Simulation summary

crystal	space group	case	theory	remark	electron affinity (EA) [eV]
BiSbSnZn	-	slab cut parallel to the (11-20) plane, about 9 Å thick (on the ordered crystal's own axes), with As for the outermost Bi	DFT (LDA)	-	4.55
BeHgS2(100)	Pna2_1, #33	9.6 Å film	DFT-PBEsol	-	4.27
WMo2Se4Te2	-	Bi substituting for Se (site 2 of 4) in a sheet, 1 in 12	revTPSS	doubtful	5.20
double perovskite O6SbSr2Y(010)	-	11.7 Å film	DFT-HSE06	-	2.67
MoN2Zn(11-20)	P6_3mc, #186	7.2 Å film	HSEsol	-	3.68
Zn5SSe3Te	R3m	(11-20) surface, 6.0 Å film	DFT-HSE06	-	3.32
ordered Sn0.8Ge0.2SSe	-	neutral S-site vacancy (site 2 of 5) in a sheet, 30-atom cell	r²SCAN+rVV10	doubtful	5.21
Bi2O4Sr	R-3m, #166	atomically thin sheet, 2 layers	HSE06+D3	-	1.63
neptunyl difluoride	R-3m, #166	atomically thin sheet, 2 layers	HSE06+D3(BJ)	-	6.06
ZrNH	F-43m	(110) surface, 7.0 Å film	r²SCAN+SOC	-	2.53
ordered MoSe0.5Te1.5	P2/m, #10	atomically thin sheet, 2 layers	HSE12	-	3.93
AlAsGaN(100)	Pmn2_1, #31	3.5 Å film	r²SCAN+D4	-	3.38
Ge2O3	R-3	sheet, 1 layer	DFT-HSE06	-	1.63
Br6CaTh	Pmma, #51	atomically thin sheet, 2 layers	SCAN+rVV10	doubtful: the cell may not be fully relaxed	4.19
MgHgS2	Pna21	(100) surface, 10.6 Å film	DFT-HSE06	-	4.01
CCsNSe(100)	Pnma, #62	12.1 Å film	DFT-r2SCAN	-	1.14
AsPdY(11-20)	P6_3mc, #186	6.4 Å film	DFT-r2SCAN	-	3.97
In4P3As	-	(11-20) film, about 10 Å thick ({110} on the underlying cubic axes), with N for the outermost As	DFT-PBEsol	-	4.32
Pt3TiTeSe7	Cm	sheet, 2 layers	HSE06+D3(BJ)	doubtful	5.13
Cu2GeHgSSe3(010)	Cm, #8	16.1 Å film	DFT-HSE06	-	4.82
CaAl2Te4	I422	(100) surface, 8.0 Å film	DFT-r2SCAN	-	3.61
HOSeY(100)	P2_1/m, #11	5.1 Å film	DFT-r2SCAN	-	2.65
As2AuLaZn(11-20)	P3m1, #156	4.3 Å film	DFT-PBEsol	-	3.03
Fr2MgF4	I4/mmm	(100) surface, 6.3 Å film	DFT-HSE06	-	1.47
AsBa4Br5(100)	Immm, #71	9.7 Å film	r²SCAN+rVV10	-	1.89
gallium monoselenide	-	atomically thin sheet	DFT (LDA)	-	4.05
AcAsOZn(101)	P4/nmm, #129	7.6 Å film	DFT-HSE06	-	2.86
cadmium diiodide	R-3m, #166	atomically thin sheet, 3 layers	r²SCAN+D3(BJ)-ATM	-	3.81
Ga2O7Si2(010)	P2_1/c, #14	9.4 Å film	r²SCAN+D3(BJ)	-	4.69
dilithium peroxide(010)	Pnma, #62	9.8 Å film	r²SCAN+rVV10	-	2.86
Br6PbRbTl(11-20)	P312, #149	3.8 Å film	DFT-HSE06	-	4.09
KLiCu2Cl4	I222	(001) surface, 4.0 Å film	rev-vdW-DF2	doubtful: the result may owe much to the strain of another method's geometry	2.93